Simulation summary

| compound | symmetry | system | functional | remark | ⁷⁵As nuclear quadrupole coupling constant [MHz] |
|---|---|---|---|---|---|
| zinc-blende gallium arsenide | F-43m | As–Ga complex (As_Ga–Ga_As), charge +1, spin 1/2, about Cs symmetry, nucleus: As with 4 Ga at 2.45 to 2.46 Å, 8.0 Å from the atom with the most spin, mean of 2 alike | PBEsol on HSE06 geometries | probably depends on the cell's size; sensitive to the k-mesh; rough, as it's sensitive to the k-mesh | -9.09 |